compound; symmetry; theory; formation energy [eV atom⁻¹]
K2PtCl6-type Cl₆HfRb₂; -; DFT-r2SCAN; -2.29
Cu₂S₃Si; Imm2, orthorhombic; PET-OMAD-S (machine-learned potential); -0.49
BaCdGa₃; I4̄m2, tetragonal; AM05; -0.41
BaP₂; I4₁/amd, tetragonal; DFT-r2SCAN; -0.85
CaPtN; P4/mmm; optB88-vdW; -1.06
Ba₃O₉Sc₄; R3̄, rhombohedral; MACE-MPA-0 (machine-learned potential); -3.35
CdMgSb₄Si₂; I4̄, tetragonal; DFT (LDA); 0.03
Ta3Ti2CN4; P3m1; SevenNet-l3i5 (machine-learned potential); -1.10
Pb₃Se₄Zn; I4̄2m, tetragonal; SevenNet-0 (machine-learned potential); -0.50
AgPtY₂; Fm3̄m, cubic; RPA@r2SCAN; -0.77
CSiY₃; Pm3̄m, cubic; BEEF-vdW; -0.50
BaO₈V₂Zr; P3̄m1, trigonal; DFT-PBEsol; -2.92